{"formula": "LaScxRh1−xO3 (x = 0.75)", "sg": "Pnma", "case": "random mixed crystal", "xc": "r²SCAN", "average Sc–O nearest-neighbor distance [Å]": 2.10, "average Rh–O nearest-neighbor distance [Å]": 2.07}
{"formula": "PbSe1−xSx (x = 0.756)", "sg": "Fm-3m", "case": "random mixed crystal", "xc": "r²SCAN+rVV10", "average Pb–Se nearest-neighbor distance [Å]": 3.04, "average Pb–S nearest-neighbor distance [Å]": 2.98}
{"formula": "LuVxNi1−xO3 (x = 0.25)", "sg": "Pnma", "case": "random mixed crystal", "xc": "r²SCAN+U", "average V–O nearest-neighbor distance [Å]": 1.90, "average Ni–O nearest-neighbor distance [Å]": 2.03}
{"formula": "Sc2Te1.5Se1.5", "sg": "Fddd", "case": "random mixed crystal", "xc": "r²SCAN+rVV10", "average Sc–Te nearest-neighbor distance [Å]": 2.89, "average Sc–Se nearest-neighbor distance [Å]": 2.73}